PBEsol run on LiLa2AuO2Te2 (P-4m2) finished: E_f = -2.1 eV/atom
PBEsol run on ordered Mg0.5Zn0.5Se (Aem2) (remark: doubtful: it relaxed to a cell whose proportions differ from the given one's by over 8%) finished: highest Γ-point phonon frequency of the simulation cell = 300.1 cm-1, energy difference ΔE with respect to the I-42d ordered configuration = 0.131 meV atom⁻¹
PBEsol run on Mo2O3 (R-3c), +2% uniaxial strain along [11-20], other dimensions held finished: density of states N(E) averaged over approximately E_F ± 0.2 eV = 0.164 states/eV per atom, strain energy per atom = 5.007 meV atom⁻¹, axial stress under uniaxial loading (tensile positive) = 8.122 GPa
evGW@r2SCAN run on Mg4SSe2Te (Ama2) finished: median optical transition energy = 8.001 eV
SCAN+rVV10 run on BaLiP (P63/mmc) finished: volume per atom = 25 A^3/atom
r2SCAN run on VPd5 (Cmmm) finished: net magnetization = 0.2 μB per atom
r2SCAN run on rhombohedral perovskite LaCrO3 finished: max. atomic spin moment m_s = 2.743 μB [experiment: LaCrO3 (perovskite, Pnma): ordered moment 2.8 μB (for Cr)]
PBEsol run on ordered Cd0.5Hg0.5MnS2 (I-42m) finished: E_f = -0.4 eV/atom